{"compound": "RuTiAl", "space_group": "I4mm", "system": "strained +4.5% in shear between [110] and [001]", "method": "TM", "density of states within about 0.2 eV of the Fermi level [states/eV per atom]": 0.832, "mean Fermi velocity [10⁵ m/s]": 2.038, "spin polarisation near the Fermi level [%]": -3.52, "largest spin moment on one atom [μB]": 0.447, "energy relative to the unstrained cell [meV/atom]": 10.08, "shear stress [GPa]": 4.837}
{"compound": "Mg3Sc3Pt2", "space_group": "P-62m", "method": "DFT (r2SCAN)", "volume [Å³ per atom]": 20.4}
{"compound": "YHf2Al6", "space_group": "P6/mmm", "method": "HISS", "remark": "without LO-TO splitting", "highest zone-center phonon frequency [cm⁻¹]": 442}
{"compound": "antiperovskite Ca3AuN", "system": "-2.4% [001] uniaxial strain", "method": "optB88-vdW", "remark": "without LO-TO splitting", "highest zone-center phonon frequency [cm⁻¹]": 403}
{"compound": "NbZr3C2N2", "space_group": "Cmmm", "method": "DFT (r2SCAN)", "formation energy [eV per atom]": -1.42}
{"compound": "KGeBi", "space_group": "R3m", "method": "DFT (PBEsol)", "volume [Å³ per atom]": 33.5}
{"compound": "MgYCuZn", "space_group": "F-43m", "method": "SCAN", "density of states within about 0.2 eV of the Fermi level [states/eV per atom]": 0.508, "mean Fermi velocity [10⁵ m/s]": 5.740}
{"compound": "Zr3Mg", "space_group": "Pmmm", "system": "cell parameters taken from Zr3Zn", "method": "DFT (r2SCAN)", "remark": "without LO-TO splitting", "highest zone-center phonon frequency [cm⁻¹]": 296}
{"compound": "SrPtO3", "space_group": "Imma", "system": "+2% biaxial strain parallel to (100), zero out-of-plane strain", "method": "MACE-MPA-0 (machine-learned potential)", "energy relative to the unstrained cell [meV/atom]": 10.61, "mean in-plane stress, positive in tension [GPa]": 6.214}
{"compound": "Na4H2O2BrCl", "space_group": "Pm", "system": "-1% uniaxial strain along [010]", "method": "HSE06+BSE", "binding energy of the lowest direct exciton [eV]": 0.800, "energy of the lowest bright exciton [eV]": 4.028, "refractive index at 589 nm with excitons": 1.767}
{"compound": "SrMg6In2", "space_group": "P4/mmm", "method": "hybrid DFT (HSE06)", "volume [Å³ per atom]": 26.1}
{"compound": "cubic GaSb", "system": "under biaxial strain of +2.4% in the (111) plane", "method": "DFT (r2SCAN)", "volume [Å³ per atom]": 29.9}